Q: What does PBEsol give for hexagonal TiO (P6_3/mmc) (remark: doubtful)?
A: The near-Fermi-level density of states (DOS, window half-width ≈ 0.2 eV) is 0.182 states/eV per atom.

Task: estimate the PBE+D3 result for rock-salt LaP (remark: doubtful).
Answer: near-Fermi-level density of states (DOS, window half-width ≈ 0.2 eV) 0.095 states/eV per atom